We ran r2SCAN meta-GGA on a (20-1) slab of BiO2 (bismuth oxide) in C2/c (outermost layer half a plane of Bi, subsurface 2 O) and found that its surface energy is 0.81 J/m^2.
We ran r2SCAN meta-GGA on the (001) surface of TlBaVO4 in Pnma (ending in Ba over 2 O) and found that its surface energy is 0.55 J/m^2.
We ran r²SCAN+rVV10 on the (001) surface of CuHg2GaTe4 in I-42m (ending in half a plane of Hg over 2 Te) and found that its surface energy is 0.32 J/m^2.
We ran r2SCAN meta-GGA on a (001) slab of TbAg2Si2 (terbium silver silicide) in I4/mmm (outermost layer half a plane of Ag, subsurface Si) and found that its surface energy is 1.27 J/m^2.
When the Sb2Te3 (20-1) surface in C2/m (outermost layer Te, subsurface Sb) is calculated with r²SCAN+rVV10, the surface energy is 0.24 J/m^2.
We ran r2SCAN meta-GGA on the (100) surface of La(SO4)Cl in P21/c (ending in O over SO) and found that its surface energy is 0.41 J/m^2.
We ran r2SCAN meta-GGA on a (110) slab of NiB (nickel boride) in I4_1/amd (outermost layer NiB, subsurface NiB) and found that its surface energy is 1.61 J/m^2.
When the (010) surface of Mg2Pd4Ga3 in C2/m (ending in Mg2Pd4Ga3 over Mg2Pd4Ga3) is calculated with r2SCAN meta-GGA, the surface energy is 1.00 J/m^2.